At the r2SCAN+rVV10 level, tetragonal MgF2 (101) on a tetragonal SnO2 (100) substrate, coincidence cell 3 shows a work of separation of 1.46 J/m², a shortest distance across of 1.99 Å and an interface dipole of -1.14 eV.

At the r2SCAN+rVV10 level, Ni (001)/CaF2 (111) (remark: this method failed a lab check: a work of adhesion's change between two substrates) shows a work of separation of 0.610 J/m², a work of adhesion (at most twice the metal's surface energy) of 0.609 J/m² and a contact angle of 142 degrees.